DFT results

monoclinic CdSbP (space group C2), (100)-oriented surface, thickness t = 8.8 Å by MS0 -> CBM depth below vacuum 4.05 eV
K2LiSb (space group Cmcm), Zn substituting for Li, 1 in 8 by DFT-LDA (remark: doubtful) -> M_tot per cell 0.057 Bohr magnetons, largest local magnetic moment (spin contribution) 0.012 Bohr magnetons
tetragonal FeIrRhPd (space group P4mm), neutral antisite iridium on the rhodium sublattice, 32-atom simulation cell by r²SCAN (remark: doubtful) -> mean outward relaxation of the nearest neighbours around the defect -0.003 Å, max. displacement of host atoms 0.011 Å
monoclinic HfSSe (space group C2/c), 2D sheet, 2-layer stack by DFT-LDA (remark: doubtful) -> effective mass of electrons 0.35 m_0
triclinic Ca₄Mg₆ZnIn₃ (space group P1) by GGA-PBEsol -> density of states N(E) averaged over approximately EF ± 0.4 eV 0.542 states/eV per atom, alloy formation enthalpy from the C2/m parent compounds Ca₂Mg₃Zn₂ and Ca₂Mg₃In₂ 2.126 meV atom⁻¹
chalcopyrite AgAlS₂, vanadium-on-aluminum substitution, on 1 of 8 sublattice sites by GGA-PBEsol -> M_tot per cell 2 Bohr magnetons, largest local magnetic moment (spin contribution) 1.639 Bohr magnetons
Heusler Co₂FeSi, palladium-on-silicon substitution, on 1 of 8 sublattice sites by r²SCAN (remark: doubtful: two programs disagree under PBEsol) -> density of states N(E) averaged over approximately EF ± 0.4 eV 0.308 states/eV per atom
tetragonal IrNi₈ (space group I4/mmm) by GGA-PBEsol -> density of states N(E) averaged over approximately EF ± 0.4 eV 1.467 states/eV per atom, spin polarization ratio near the Fermi energy -46.22 %, largest local magnetic moment (spin contribution) 0.731 Bohr magnetons
trigonal RbMgCrF₆ (space group P312), (11-20)-oriented surface, thickness t = 10.5 Å by r²SCAN -> calculated Eg 2.36 eV
LiBaGaP2 (space group C2/m), (001) surface, 8.3 Å film by HISS+SOC -> calculated Eg 1.63 eV
monoclinic Ba₂Ir₃O₈ (space group C2/m) by GGA-PBEsol -> K0 122 GPa
rhombohedral BiRu₂AlO₆ (space group R3), neutral ruthenium vacancy defect (site 2 of 2), relative to the pure elements, supercell of 40 atoms by r2SCAN-L (remark: doubtful: it includes the strain energy of another functional's geometry) -> formation energy -1.48 eV
ScRu3Sn2 (space group P-3m1) by MACE-MPA-0 (machine-learned potential) -> ΔHf -0.42 eV per atom
monoclinic InCuGa₂O₄ (space group C2/m) by r2SCAN+SOC -> density of states N(E) averaged over approximately EF ± 0.4 eV 0.098 states/eV per atom
rhombohedral BaTiO₃, sodium-on-titanium substitution, on 1 of 7 sublattice sites by HSE -> calculated widest band gap in the vicinity of the Fermi level 3.268 eV, calculated energy of the lowest unoccupied state relative to the highest occupied state 0.488 eV, M_tot per cell 3 Bohr magnetons, largest local magnetic moment (spin contribution) 0.436 Bohr magnetons [measured: undoped BaTiO3 (perovskite, P4mm): band gap = 3.3 eV (approximate)]
CuAu-I-type PtMn, chromium-on-platinum substitution, on 1 of 16 sublattice sites by GGA-PBEsol -> density of states N(E) averaged over approximately EF ± 0.4 eV 0.675 states/eV per atom, spin polarization ratio near the Fermi energy 6.99 %, M_tot per cell 3.729 Bohr magnetons, largest local magnetic moment (spin contribution) 3.478 Bohr magnetons
monoclinic MnPdTe₄ (space group C2/m) by GGA-PBEsol -> volume 24.0 Å3/atom
rhombohedral MoIr₃O₈ (space group R-3), chlorine-on-oxygen substitution (next to 3 Ir), on 1 of 16 sublattice sites by SCAN -> density of states N(E) averaged over approximately EF ± 0.4 eV 0.339 states/eV per atom
monoclinic TlZnCl₃ (space group C2/m), (001)-oriented surface, thickness t = 4.9 Å by vdW-DF3-opt1 -> ionization potential 7.28 eV
bridgmanite (MgSiO₃) (space group Pnma), hafnium-on-magnesium substitution, on 1 of 8 sublattice sites by GGA-PBEsol (remark: doubtful: the moment doesn't fit the electron count, so bands are partly filled on this k-mesh) -> M_tot per cell 1.187 Bohr magnetons, largest local magnetic moment (spin contribution) 0.665 Bohr magnetons
tetragonal Ca₂Ir₃PdGe₄ (space group P-4m2), neutral antisite palladium on the calcium sublattice, relative to the pure elements, supercell of 30 atoms by GGA-PBEsol -> formation energy 2.30 eV
NaNpCO5 (space group Pmn21), neutral O interstitial, 32-atom cell, from the pure elements by GGA-PBEsol -> formation energy -0.83 eV
Ru6GaGe (space group P-6m2) by HSE (remark: doubtful: the cell and its end members may not have kept one structure) -> alloy formation enthalpy from the P63/mmc parent compounds Ru₃Ge and Ru₃Ga -1.758 meV atom⁻¹
monoclinic Mn₂Pt₂Ni₇ (space group C2/m) by r²SCAN -> volume 12.1 Å3/atom
orthorhombic Ba₂WO₅ (space group Pnma), antimony-on-tungsten substitution, on 1 of 4 sublattice sites by r2SCAN+rVV10 -> M_tot per cell 1 Bohr magnetons, largest local magnetic moment (spin contribution) 0.248 Bohr magnetons
monoclinic Cd₂Zn₄S₃Se₃ (space group Cm) by v2-sregTM -> effective mass of electrons 0.14 m_0
tetragonal Co₂Ni₃Cu₂ (space group I4mm), neutral copper vacancy defect (next to 8 Cu and 4 Ni), relative to the pure elements, supercell of 35 atoms by GGA-PBEsol -> formation energy 1.39 eV
trigonal Cs₂NaVI₆ (space group P-3m1), neutral argon interstitial, relative to the pure elements, supercell of 30 atoms by r2SCAN+D3(BJ)-ATM (remark: doubtful: it includes the strain energy of another functional's geometry) -> formation energy -0.03 eV
tetragonal WPt₂Ni (space group I4/mmm), (100)-oriented surface, thickness t = 7.6 Å by r²SCAN -> surface energy 2.61 J/m2
TeBr4 (space group P-1), neutral Te vacancy, 30-atom cell by r2SCAN+D3(BJ) -> calculated widest band gap in the vicinity of the Fermi level 1.593 eV, calculated energy of the lowest unoccupied state relative to the highest occupied state 1.593 eV
orthorhombic Ta₂NbWCo₂ (space group Fmm2) by AM05 -> density of states N(E) averaged over approximately EF ± 0.4 eV 0.929 states/eV per atom
orthorhombic In₄B₄P₂Sb₃As₃ (space group Fmm2) by MS-PBEl -> density of states N(E) averaged over approximately EF ± 0.4 eV 0.072 states/eV per atom